First-principles data

[DFT (r2SCAN)] Cs2OsCl6 (space group Fm-3m): magnetic moment per atom = 0.22 μ_B/atom
[DFT-PBEsol] rhombohedral Cu3Co4 (space group R-3m): magnetic moment per atom = 0.92 μ_B/atom
[DFT (LDA)] monoclinic Pd2Ni3Cu2 (space group Cm): magnetic moment per atom = 0.26 μ_B/atom
[WC] (11-20) rhombohedral AuMn2N surface (space group R-3m), t_film = 5.7 Å: magnetic moment per atom = 1.31 μ_B/atom
[DFT (r2SCAN)] tetragonal Ru2EuSi2 (space group I4/mmm): magnetic moment per atom = 1.40 μ_B/atom
[optPBE-vdW] NdY3S6 (space group P21/m), (001) surface, 10.6 Å film: magnetic moment per atom = 0.30 μ_B/atom
[DFT (r2SCAN)] (001) monoclinic manganese metagermanate surface, t_film = 10.3 Å (remark: not the ground state): magnetic moment per atom = 1.00 μ_B/atom
[DFT-PBEsol] WCr, (001) film, about 12 Å thick, with V for the outermost W (remark: doubtful): magnetic moment per atom = 0.34 μ_B/atom